DFT results

[r2SCAN] (01-13) Ge4Si4B9As8N9 surface (No. 156) (remark: perhaps lowered by a distortion): surface energy = 1.06 J/m²
[r2SCAN] Ti2Al5Ge (P-4m2), (001) surface: surface energy = 1.78 J/m²
[r2SCAN] Ge3Si5B20 (P1), (112) surface (remark: may be polar): surface energy = 2.44 J/m²
[r2SCAN] (0001) Hf4Ir2Pd2Sn2SbAs surface (No. 160) (remark: may be polar): surface energy = 1.70 J/m²